Calculated properties

| compound | case | functional | remark | result |
|---|---|---|---|---|
| hydroxylated monoclinic HfO2(-111), with 2.3 terminal OH and 2.3 bridging OH per nm² | reaction O-GaMe2* + H2O → O-GaMe(OH)* + CH4 (co-reactant's ligand exchange; following O-H* + GaMe3 → O-GaMe2* + CH4; the grafted Ga is bonded to one O and one OH of the surface), 1.31 nm² cell | rev-vdW-DF2//r2SCAN+rVV10 | r2SCAN+rVV10 missed its lab check on barriers; a higher saddle may lie on the way; the barrier may be largely the molecule's release from another site | energy barrier relative to the adsorbed reactants 1.21 eV; saddle-point energy relative to the reactant asymptote -0.07 eV; reverse barrier from the adsorbed products 1.79 eV |
| α-cristobalite SiO2(101) with 4.9 single silanols per nm² | reaction Zn-O-H* + SiCl4 → Zn-O-SiCl3* + HCl (next cycle's ligand exchange; following O-H* + ZnMe2 → O-ZnMe* + CH4 and then O-ZnMe* + H2O → O-Zn(OH)* + CH4; the grafted Zn is bonded to one O and one OH of the surface), 1.63 nm² cell | rev-vdW-DF2//r2SCAN+rVV10 | r2SCAN+rVV10 missed its lab check on barriers; a higher saddle may lie on the way; other bonds change too | activation energy from an intermediate 1.17 eV; saddle-point energy relative to the reactant asymptote -0.14 eV; reverse reaction barrier, measured from an intermediate 1.18 eV |
| otherwise clean germanium (001)-(2×1) surface | reaction SiH3* → SiH2* + H* (decomposition of an adsorbed fragment; the group's H moves to a surface Ge atom that is three or more bonds from its site, and its Si atom bonds to a surface Ge atom that is two bonds from its site) at the two atoms of one dimer (Ge-SiH3 and Sn-H), 2.56 nm² simulation cell | rev-vdW-DF2//r2SCAN+rVV10 | r2SCAN+rVV10 missed its lab check on barriers; a bare dimer is flat rather than buckled in some state; a spin crossing wasn't calculated; a structure isn't fully relaxed | barrier height 1.36 eV; reverse reaction barrier 0.77 eV |
| MgF2(110) | ligand transfer F* + SiCl4 → Cl* + SiFCl3, which hands Cl to a top Mg atom (originally bonded to 5 F), 1.58 nm² cell | rev-vdW-DF2//r2SCAN+rVV10 | r2SCAN+rVV10 missed its lab check on barriers | activation barrier relative to the adsorbed state 0.68 eV; saddle-point energy relative to the separated reactants 0.11 eV; reverse barrier from the adsorbed products 0.25 eV |
| Ge(001)-(2×1):H surface, apart from the reacting sites | reaction I* + H* → HI(g) (recombinative desorption) at the two atoms of one dimer (Ge-I and Ge-H), 2.56 nm² simulation cell | HSE06-D3(BJ)//r2SCAN+rVV10 | r2SCAN+rVV10 missed its lab check on barriers; no saddle was found | barrier height 2.51 eV |
| La$_{2}$Si$_{2}$O$_{7}$ glass | reaction Si-O + H2 → Si-H + H-O of one molecule with one Si-O bond, mean of representative bonds, n = 3 | r2SCAN+rVV10 | barely checked against measurements; a learned potential made the glass; probably about 0.2 eV too low, to judge by coupled cluster on molecules; the search is unsure in glasses with a metal; at some sites the attacked bond doesn't fully break; includes the molecule's move from another atom, where it may react more easily | activation energy relative to the molecule's lowest-energy state next to the bond 2.05 eV |
| Si$_{0.5}$Ge$_{0.5}$(100) surface with OH on the Si atom and H on the Ge atom of every dimer, on alternating sides of the dimer row | etch step (*GeH)(*Si)2Si(OH) + HCl(g) → (*GeH)(*Si)2SiCl + H2O(g) (HCl replacing OH), central Si, starting bonds to O/Si/Si/Ge = 1.66/2.35/2.36/2.47 Å, dissociation of the 1.66 Å bond, 1.22 nm² per cell | r2SCAN+rVV10 | this method missed its lab check on barriers; one random arrangement of the alloy | activation barrier relative to the adsorbed reactants 0.79 eV; saddle-point energy relative to the separated-reactant asymptote 0.32 eV; reverse barrier from the adsorbed products 0.97 eV |
| bare Pt(111) surface | reaction C5H5* + H* → CpH (ligand's removal by adsorbed hydrogen; following CpH → C5H5* + H*), 1.07 nm² simulation cell | rev-vdW-DF2//r2SCAN+rVV10 | not checked against measurements; its electronic state is in doubt | barrier height 0.84 eV; reverse barrier from the adsorbed products 0.77 eV; overall kinetic barrier for reaction and desorption (largest cumulative climb between any state and a later one) 2.28 eV |
| amorphous SiO$_{2}$ with one OH group per six Si atoms (Si$_{36}$O$_{75}$H$_{6}$ model) | reaction Si-OH + HBr → Si-Br + H2O of one molecule with one Si-OH bond, for the bond with the lowest-lying transition state identified | r2SCAN+rVV10 | barely checked against measurements; the glass is a bond-switching model; probably about 0.2 eV too low, to judge by coupled cluster on molecules | activation energy relative to the molecule's lowest-energy state next to the bond 0.78 eV |
| clean AlN(000-1)-2×2 with Al adatoms | reaction AsH3(g) → AsH2* + H* (dissociative adsorption; AsH2 goes to the Al adatom and H to the N rest atom) at an adatom and the nearest rest atom (bare Al and bare N), 1.00 nm² cell | r2SCAN+rVV10 | this method missed its lab check on barriers; no saddle was found; the barrier from the intact adsorbed state is unknown | E$_{act}$, measured from the start of the reaction coordinate 0.00 eV |
| hydroxylated (0001) surface of α-Al$_{2}$O$_{3}$ with a bridging OH density of 15.3 nm⁻² | reaction O-AlMe(OiPr)* + H2O2 → O-Al(OMe)(OiPr)* + H2O (oxidant's insertion; following O-H* + AlMe2(OiPr) → O-AlMe(OiPr)* + CH4; the grafted Al is bonded to one O and one OH of the surface), 1.37 nm² simulation cell | r2SCAN+rVV10 | not checked against measurements | activation barrier relative to the adsorbed state 0.53 eV; ΔE$_{TS}$ with reactants at infinite separation as reference -0.49 eV; reverse barrier from the adsorbed products 4.23 eV; overall kinetic barrier for reaction and desorption (largest cumulative climb between any state and a later one) 0.74 eV |
| fluorinated bixbyite In2O3(111), with 3.4 F per nm² | ligand transfer F* + SiCl4 → Cl* + SiFCl3, which hands Cl to a top In atom (originally bonded to 3 O and 3 F), 1.78 nm² cell | r2SCAN+rVV10 | this method missed its lab check on barriers; the reagent may bind far more strongly at the surface's O | activation barrier relative to the adsorbed state 0.76 eV; overall barrier height with desorption, max(E$_{j}$ − E$_{i}$) for state j after state i 0.76 eV |
| silicon-rich amorphous SiN:H network in which H makes up 13% of the atoms (Si$_{52}$N$_{56}$H$_{16}$ cell) | reaction Si-N + HBr → Si-Br + H-N of one molecule with one Si-N bond, at one reaction site screened for a low transition-state energy, with a 1.78 Å bond, first shell of attacked Si: 3 N and 1 Si, of leaving N: 3 Si at 103° and 113° from that bond | PBE0-D3(BJ) on r2SCAN+rVV10 geometries | barely checked against measurements; the glass is a bond-switching model; probably about 0.2 eV too low, to judge by coupled cluster on molecules; next to no barrier is left with zero-point energy; the attacked bond doesn't fully break | activation energy relative to the molecule's lowest-energy state next to the bond 0.09 eV |
| β-Si$_{3}$N$_{4}$(0001) surface with 6.0 NH$_{2}$ and 6.0 NH groups per nm² | etch step (*N)2(*NH)SiF + HF(g) + H2O(g) → (*N)2SiF2···*NH2 + H2O(g) (HF adding across the Si-N back bond (to *NH), with H2O as the proton's relay), in-plane supercell area: 1.50 nm2 | rev-vdW-DF2//r2SCAN+rVV10 | r2SCAN+rVV10 missed its lab check on barriers; a lower path may exist | activation barrier relative to the adsorbed state 1.42 eV; saddle-point energy relative to the separated reactants 0.14 eV; barrier for the reverse step, starting from an intermediate 0.92 eV; overall barrier height with desorption, max(E$_{j}$ − E$_{i}$) for state j after state i 1.47 eV |
| Si(100)-(2×1), with one OH and one H on each dimer, and every OH on the same side of the row | etch step (*Si)2(*SiH)Si(OH) + HBr(g) → (*Si)2(*SiH)SiBr + H2O(g) (HBr replacing OH), 1.18 nm² cell | ωB97M-V//r2SCAN+rVV10 with a CCSD(T) cluster correction | r2SCAN+rVV10 missed its lab check on barriers; a higher saddle may lie on the way; the saddle covers only a later part of the step; the surface is metastable, as it has a lower form | activation barrier relative to the adsorbed state 0.49 eV |
| bare MgO(100) | etch step CF4(g) → CF3 (on 1 Mg and 1 O) + F (on 1 Mg), with the surface's Mg-O parted (CF4 breaking its C-F bond), 1.41 nm² cell | HSE06-D3(BJ)//r2SCAN+rVV10 | not checked against measurements; a lower path may exist | activation barrier relative to the adsorbed reactants 2.58 eV; saddle-point energy relative to the separated-reactant asymptote 2.34 eV; activation energy of the reverse reaction 2.86 eV; effective activation energy E$_{a}$,eff (greatest rise from any state to any later state) 2.58 eV |
| hydroxylated rutile SnO$_{2}$ (110) surface with terminal and bridging OH densities of 4.7 and 4.7 nm⁻² respectively | reaction O-H* + Sn(iPr)(NMe2)3 → O-Sn(iPr)(NMe2)2* + HNMe2 (first ligand exchange), 1.29 nm² simulation cell | RPBE//r2SCAN+rVV10 | r2SCAN+rVV10 missed its lab check on barriers; a barrierless path may exist; a lower path may exist; sensitive to the slab's thickness | activation barrier relative to the adsorbed state 0.09 eV; ΔE$_{TS}$ with reactants at infinite separation as reference 0.67 eV |
| hydrogen-terminated InN(000-1) surface | reaction GaH(g) + H* → GaH2* (insertion in a surface bond) at a surface N atom, H coverage of 3/4 monolayer, surface supercell of 1.30 nm² | r2SCAN+rVV10 | not checked against measurements | activation barrier relative to the adsorbed state 1.26 eV; ΔE$_{TS}$ with reactants at infinite separation as reference -0.46 eV; reverse reaction barrier 1.22 eV |
| otherwise clean InAs(110) | reaction CH3* + H* → CH4(g) (recombinative desorption) at two top atoms that face each other across a trough (In-CH3 and As-H), 1.57 nm² cell | HSE06-D3(BJ)//r2SCAN+rVV10 | r2SCAN+rVV10 missed its lab check on barriers | barrier height 0.98 eV; reverse barrier from the adsorbed products 1.99 eV |
| amorphous hydrogenated silicon carbide (a-SiC:H) containing 42 at.% hydrogen (Si$_{40}$C$_{44}$H$_{60}$ model) | reaction Si-Si + CH3OH → Si-OCH3 + H-Si of one molecule with one Si-Si bond, for the bond with the lowest-lying transition state identified | rev-vdW-DF2 on r2SCAN+rVV10 geometries | barely checked against measurements; the glass is a bond-switching model; probably about 0.2 eV too low, to judge by coupled cluster on molecules | activation energy relative to the molecule's lowest-energy state next to the bond 1.63 eV |
| InF$_{3}$ surface with (01-12) orientation | ligand transfer F* + SiCl4 → Cl* + SiFCl3, which hands Cl to a top In atom (originally bonded to 6 F; already with 2 Cl in place of as many F), in-plane supercell area: 1.17 nm2 | HSE06-D3(BJ)//r2SCAN+rVV10 | r2SCAN+rVV10 missed its lab check on barriers; a higher saddle may lie on the way; the saddle covers only a later part of the step | activation barrier relative to the adsorbed state 1.46 eV; saddle-point energy relative to the separated reactants 0.95 eV; overall barrier height with desorption, max(E$_{j}$ − E$_{i}$) for state j after state i 1.46 eV |
| GeSe glass | reaction Ge-Ge + NH3 → Ge-NH2 + H-Ge of one molecule with one Ge-Ge bond, reaction at one typical bond 2.64 Å long, with 2 Se and 1 Ge around the attacked germanium and 2 Se and 2 Ge around the outgoing one, whose remaining bonds lie 109°, 111° and 131° from the reacting bond | r2SCAN on r2SCAN+rVV10 geometries | barely checked against measurements; a learned potential made the glass; other bonds change too; probably about 0.2 eV too low, to judge by coupled cluster on molecules | activation energy relative to the molecule's lowest-energy state next to the bond 1.93 eV |
| amorphous Hf2Si2O5N2 | reaction Si-N + HCl → Si-Cl + H-N of one molecule with one Si-N bond, at one 1.75 Å bond picked for a low transition state, with the attacked Si bonded to 2 O and 2 N, and the leaving N to 3 Si at angles of 110° and 120° to the bond | r2SCAN on r2SCAN+rVV10 geometries | barely checked against measurements; a learned potential made the glass; other bonds change too; probably about 0.2 eV too low, to judge by coupled cluster on molecules; the search is unsure in glasses with a metal; includes the molecule's move from another atom, where it may react more easily; the attacked bond doesn't fully break; a higher saddle may lie on the way | activation energy relative to the molecule's lowest-energy state next to the bond 0.51 eV |
| amorphous ZrSiO4 | reaction Si-O + H2 → Si-H + H-O of one molecule with one Si-O bond, at the bond with the lowest transition state found | rev-vdW-DF2 on r2SCAN+rVV10 geometries | barely checked against measurements; a learned potential made the glass; probably about 0.2 eV too low, to judge by coupled cluster on molecules; the search is unsure in glasses with a metal; the attacked bond doesn't fully break | activation energy relative to the molecule's lowest-energy state next to the bond 1.35 eV |
| bare GaP(110) | reaction NH3(g) → NH2* + H* (dissociative adsorption; NH2 goes to the Ga atom and H to the P atom) at two bonded surface atoms (bare Ga and bare P), computational cell spanning 1.25 nm^2 | RPBE//r2SCAN+rVV10 | r2SCAN+rVV10 missed its lab check on barriers | energy barrier relative to the adsorbed reactants 1.91 eV; saddle-point energy relative to the reactant asymptote 1.08 eV; reverse barrier height 1.05 eV |
| fluorinated monoclinic ZrO2(-111), with 18.0 F per nm² | ligand transfer F* + SiHCl(CH3)2 → H* + SiFCl(CH3)2, which hands H to a top Zr atom (originally bonded to 5 F and 3 O), 1.33 nm² cell | rev-vdW-DF2//r2SCAN+rVV10 | r2SCAN+rVV10 missed its lab check on barriers; the starting site has a lower form; the surface is metastable, as it has a lower form | activation barrier relative to the adsorbed state 1.06 eV; saddle-point energy relative to the separated reactants 0.56 eV; reverse barrier from the adsorbed products 0.30 eV |
| bare GaAs(110) surface | reaction MeOH → OMe* + H* (dissociative adsorption), 1.35 nm² simulation cell | r2SCAN+rVV10 | this method missed its lab check on barriers | activation barrier relative to the adsorbed state 1.50 eV; ΔE$_{TS}$ with reactants at infinite separation as reference 0.49 eV; reverse reaction barrier 0.56 eV |
| H-terminated diamond(111) | reaction Cl(g) + H* → HCl(g) (abstraction by a radical) at a surface C atom, 0.88 nm² simulation cell | r2SCAN+rVV10 | this method missed its lab check on barriers; no saddle was found | activation barrier relative to the adsorbed state 1.02 eV |
| LiF surface with (100) orientation | ligand transfer F* + SiF3Cl → Cl* + SiF4, which hands Cl to a top Li atom (originally bonded to 5 F), in-plane supercell area: 1.18 nm2 | rev-vdW-DF2//r2SCAN+rVV10 | r2SCAN+rVV10 missed its lab check on barriers; a lower path may exist | activation barrier relative to the adsorbed state 0.70 eV; saddle-point energy relative to the separated reactants 0.52 eV; reverse barrier from the adsorbed products 0.83 eV; overall barrier height with desorption, max(E$_{j}$ − E$_{i}$) for state j after state i 0.70 eV |
| wurtzite ZnO(10-10), hydroxylated with 3.0 nm⁻² terminal OH, 3.0 nm⁻² bridging OH and 3.0 nm⁻² H$_{2}$O | reaction O-H* + InMe3 → O-InMe2* + CH4 (first ligand exchange), 1.34 nm² simulation cell | RPBE//r2SCAN+rVV10 | r2SCAN+rVV10 missed its lab check on barriers; other bonds change too | activation barrier relative to the adsorbed state 0.50 eV; overall kinetic barrier for reaction and desorption (largest cumulative climb between any state and a later one) 0.66 eV |
| amorphous As2Se3 | reaction Se-Se + H2 → Se-H + H-Se of one molecule with one Se-Se bond, at the bond with the lowest transition state found | r2SCAN+rVV10 | barely checked against measurements; a learned potential made the glass; probably about 0.2 eV too low, to judge by coupled cluster on molecules | activation energy relative to the molecule's lowest-energy state next to the bond 1.27 eV |
| glassy AlOF | ligand transfer F* + HCOOH → HCOO* + HF, which hands HCOO to a top Al atom (originally bonded to 4 F and 2 O), in-plane supercell area: 1.39 nm2 | RPBE//r2SCAN+rVV10 | r2SCAN+rVV10 missed its lab check on barriers; a higher saddle may lie on the way; one site of one small amorphous model; other bonds change too; the barrier may be largely the molecule's release from another site; the starting site has a lower form | activation barrier relative to the adsorbed state 2.73 eV |